## KLiNp2Br8 (space group P-1, No. 2)
r2SCAN+U results
width of the fully spin-polarized energy window below the VBM: 1.31 eV
spin splitting between the conduction band edges: 0.73 eV

## CuAu-ordered GaAlAs2
DFT (r2SCAN) results
E above hull: 4 meV atom⁻¹
atomization energy per atom: 3.58 eV/atom
density: 4.48 g/cc

## Ag2TeO3 (silver(I) tellurite) (space group P2_1/c, No. 14)
DFT (r2SCAN) results
Vzz at the Te nucleus: -41.1 ×10²¹ V/m²
η of the EFG at Te: 0.07

## Ra2YbBiO6 (space group Fm-3m)
r2SCAN shifted to the HSE06 gap results
refractive index extrapolated to infinite wavelength: 2.02
electronic contribution to the dielectric constant: 4.06
refractive index at 589 nm: 2.07
Abbe number: 25
direct optical absorption onset E_onset at 1 μm⁻¹: 3.16 eV
theoretical E_onset − Eg: 0.01 eV

## CuScS2 (space group C2/m, No. 12)
DFT (r2SCAN) results
stiffness coefficient c44: 37.4 GPa
stiffness coefficient c55: 37.9 GPa
stiffness coefficient c66: 42.6 GPa
stiffness coefficient c15: 8.1 GPa
stiffness coefficient c25: -4.1 GPa
stiffness coefficient c35: -5.3 GPa

## RbAtF (space group I4/mmm, No. 139)
r2SCAN+rVV10 results
E above hull: 52 meV atom⁻¹
density: 5.61 g/cc
ΔEf with SOC: -1.871 eV/atom

## B-type gadolinium(III) oxide
DFT (r2SCAN) results
net magnetization: 0.00 μB per atom

## Er2YbSe4 (space group Pnma, No. 62)
hybrid DFT (HSE06) results
remark: 4f levels left out
theoretical bandgap energy: 1.02 eV